Task: estimate the HSE06-D3(BJ)//r²SCAN+rVV10 result for the reaction C3H9Si* + H2O → C3H10OSi + H* at a full inhibitor layer of (dimethylamino)trimethylsilane (bound by SiMe3(NMe2) + H* → SiC3H9* + C2H7N; 3.9 per nm²) on amorphous Ta2O5 film surface with an areal OH density of 4.7/nm² (1.27 nm² supercell) (remark: r2SCAN+rVV10 missed its lab check on layers' densities and losses; one patch of a glass that a learned potential made; the slab has a lower form).
Answer: reaction energy before product desorption, relative to the separated reactants -0.26 eV, overall reaction energy, separated reactants to separated products 0.77 eV and byproduct desorption energy, E_des 1.03 eV

Q: What does rev-vdW-DF2//r²SCAN+rVV10 give for the reaction Zn(C2H5)2(g) → ZnC2H5* + C2H5* (dissociative adsorption; ZnC2H5 goes to the N atom and C2H5 to the Ga atom) at two bonded surface atoms (bare Ga and bare N) on clean GaN(10-10) surface (1.32 nm² surface cell) (remark: not checked against measurements)?
A: The reaction energy ΔE, separated reactants → product is -2.44 eV.

Q: What does optB88-vdW//rev-vdW-DF2 give for H loss from cyclo[C(CH2CH3)CH2CH2CH2CH]* to the surface, giving cyclo[C(CH2CH3)CH2CH2CHCH]* + H*, on Ni/Si-terminated NiSi(111) (remark: not checked against measurements)?
A: The reaction energy for separately adsorbed reactants and products is -0.61 eV.

Q: What does RPBE//rev-vdW-DF2 give for the elementary step COH* → OH* + C* on Mo3Si(110) with Si termination (remark: not checked against measurements)?
A: The reaction energy for separately adsorbed reactants and products is -0.37 eV.

Task: estimate the rev-vdW-DF2 result for loss of one H atom from adsorbed CH3CH to the surface, forming CH3C* and H*, on Si-terminated NbSi2(10-12) (remark: not checked against measurements).
Answer: reaction energy for separately adsorbed reactants and products -0.20 eV

Q: What does r²SCAN+rVV10//rev-vdW-DF2 give for the reaction Ir(CH2CHCHCH2)(Cp)* → Ir(CH2CHCCH2)(Cp)* + H* on Ir(111) (remark: this method puts whole depositions too far uphill)?
A: The reaction energy for separately adsorbed reactants and products is -3.46 eV.

Task: estimate the rev-vdW-DF2//r²SCAN+rVV10 result for the reaction [C2H3O2]* + WF6 → F* + [C2H3O2]WF5* at a full inhibitor layer of acetic acid (bound by AcOH → C2H3O2* + ½ H2; 5.6 per nm²), less one molecule per cell, on clean (100) surface of TiN (1.78 nm² supercell) (remark: not checked against measurements; other bonds change too).
Answer: reaction energy before product desorption, relative to the separated reactants -0.53 eV

Q: What does rev-vdW-DF2//r²SCAN+rVV10 give for the reaction [CH3O3S]* + MoO2Cl2 → Cl* + [CH3O3S]MoO2Cl* at a full inhibitor layer of methanesulfonic acid (bound by MeSO3H → CH3SO3* + ½ H2; 5.9 per nm²) on clean (110) facet of Mo (1.54 nm² supercell) (remark: not checked against measurements; a product has no bond to the surface, and might desorb)?
A: The reaction energy before product desorption, relative to the separated reactants is -0.36 eV.

Task: estimate the optB88-vdW//rev-vdW-DF2 result for dissociation of adsorbed CH3CH into adsorbed CH2CH and an adsorbed H atom on Ni-terminated δ-Ni2Si(100) (axes b < a < c) (remark: not checked against measurements).
Answer: reaction energy for separately adsorbed reactants and products 0.06 eV

Task: estimate the r²SCAN+rVV10 result for the reaction [C4H9O3P]H* + Hf(NEtMe)4 → [C4H9O3P]Hf(NEtMe)3* + HNEtMe (Hf(NEtMe)4 = tetrakis(ethylmethylamido)hafnium) at a full inhibitor layer of butylphosphonic acid (bound by BuPO3H2 + OH* → PC4H10O3* + H2O; 3.3 per nm²), less one molecule per cell, on amorphous HfO2 film surface with an areal OH density of 6.7/nm² (1.19 nm² supercell) (remark: not checked against measurements; one patch of a glass that a learned potential made; other bonds change too).
Answer: reaction energy before product desorption, relative to the separated reactants -1.15 eV

Task: estimate the r²SCAN+rVV10 result for the reaction Si-CH3 + NH3 → Si-NH2 + CH4 of one molecule with one Si-CH3 bond in hydrogenated amorphous SiC with 42 atomic percent hydrogen (simulated as Si40C44H60) (one Si–C bond (1.85 Å, chosen for a low saddle-point energy), Si under attack 4-fold coordinated by C, leaving C shared by 3 H and 1 Si at 105°, 111° and 116° to the bond) (remark: this method missed its lab check on reaction energies; the glass is a bond-switching model).
Answer: reaction energy (relative to the gas-phase molecule and pristine glass, by-product in the gas phase, negative if exothermic) -0.82 eV

Q: What does optB88-vdW//rev-vdW-DF2 give for the conversion of Mo(NH)Cl4* and H* to Mo(NH)Cl3* and HCl* on the mixed Mo–N termination of β-Mo2N(001) (remark: this method puts whole depositions too far uphill; the program warned about an electronic state)?
A: The reaction energy for separately adsorbed reactants and products is 1.23 eV.

Q: What does r²SCAN+rVV10 give for the reaction SiH2CH3* → SiH* + CH4(g) (elimination from an adsorbed fragment; the group's CH3 leaves with one of its own H atoms) at two bonded surface atoms (Si-SiH2CH3 and Si-H) on H-covered Si(110) surface, apart from the reacting sites (1.25 nm² surface cell) (remark: not checked against measurements)?
A: The energy change of reaction, final state = separated products is 1.94 eV, the surface reaction energy excluding product desorption is 1.80 eV and the E_des (product) is 0.14 eV.

Q: What does rev-vdW-DF2 give for the elementary step Al(CH2CHCH2)(N(CH3)2)* → Al(CH2CHCH2)* + N(CH3)2* over the Al/Co-terminated CoAl(110) slab (remark: this method puts whole depositions too far uphill)?
A: The reaction energy for separately adsorbed reactants and products is 0.21 eV.

Q: What does ωB97M-V//r²SCAN+rVV10 with a CCSD(T) cluster correction give for the reaction SiH2CH3* → SiH* + CH4(g) (elimination from an adsorbed fragment; the group's CH3 leaves with one of its own H atoms) at the two atoms of one dimer (Ge-SiH2CH3 and Ge-H) on hydrogen-passivated (2×1) reconstruction of the silicon (001) surface, outside the reaction site (2.36 nm² surface cell) (remark: not checked against measurements)?
A: The energy change of reaction, final state = separated products is 1.85 eV, the surface reaction energy excluding product desorption is 1.71 eV and the E_des (product) is 0.14 eV.

Task: estimate the rev-vdW-DF2//r²SCAN+rVV10 result for the reaction Hf(NEtMe)4 → C12H31HfN4* + H* (by C-H scission; Hf(NEtMe)4 = tetrakis(ethylmethylamido)hafnium) at a full inhibitor layer of bis(dimethylamino)dimethylsilane (bound by SiMe2(NMe2)2 → SiC4H12N* + C2H6N*; 1.3 per nm²) on clean (110) facet of W (1.48 nm² supercell) (remark: not checked against measurements; a product has no bond to the surface, and might desorb).
Answer: reaction energy before product desorption, relative to the separated reactants 0.16 eV